Simulation summary

Calculations on the nitrogen–strontium complex (N_O–Sr_Zr) in baddeleyite (zirconia) (charge +2, spin 1/2, on the O site with 3 Zr at a mean 2.09 Å, about C1 symmetry, nucleus: O with 4 Zr at 2.13 to 2.28 Å, 2.55 Å from the atom with the most spin) with PBEsol on HSE06 geometries yield a Fermi contact hyperfine coupling a_iso of ¹⁷O of -9.04 MHz, an anisotropic part b of the ¹⁷O hyperfine interaction (A∥ = a_iso + 2b) of -3.65 MHz, a nuclear quadrupole coupling constant of ¹⁷O of -1.06 MHz and a Voronoi spin population of the atom of 0.023 electrons.

With PBEsol on HSE06 geometries, we obtain for Ir on Ti's site in rutile TiO2 (P42/mnm) (charge +3, spin 1, about D2h symmetry, nucleus: O with 3 Ti at 1.94 to 2.00 Å, 4.56 Å from the atom with the most spin, mean of 8 alike) (remark: the ground state is unsure) a Fermi contact hyperfine coupling a_iso of ¹⁷O of -0.18 MHz, an anisotropic part b of the ¹⁷O hyperfine interaction (A∥ = a_iso + 2b) of -0.44 MHz and a Voronoi spin population of the atom of 0.005 electrons.

Calculations on a cobalt dopant on a hafnium site (Co_Hf) in ordered Hf0.5Zr0.5O2 (Pc, No. 7) (polar orthorhombic phase, Hf and Zr in alternate (001) planes, charge -1, spin 2, about C1 symmetry, nucleus: O with 2 Zr at 2.09 to 2.22 Å, 1 Co at 2.22 Å and 1 Hf at 2.23 Å, 2.22 Å from the atom with the most spin) with DFT-HSE06 yield a Fermi contact hyperfine coupling a_iso of ¹⁷O of -9.45 MHz, an anisotropic part b of the ¹⁷O hyperfine interaction (A∥ = a_iso + 2b) of -3.53 MHz, a nuclear quadrupole coupling constant of ¹⁷O of -1.78 MHz, a ηQ of 0.30, a Voronoi spin population of the atom of 0.076 electrons and a s-orbital spin population in the atom's PAW sphere of 0.005 electrons.

Calculations on Ga on Si's site next to S on O's site in alpha-quartz SiO2 (P3221) (charge 0, spin 1/2, about C1 symmetry, nucleus: O with 2 Si at 1.59 to 1.62 Å, 3.02 Å from the atom with the most spin) with r²SCAN on HSE06 geometries (remark: in a test radical the isotropic part was over 25% off the all-electron value) yield a Fermi contact hyperfine coupling a_iso of ¹⁷O of -3.95 MHz and an anisotropic part b of the ¹⁷O hyperfine interaction (A∥ = a_iso + 2b) of -5.62 MHz.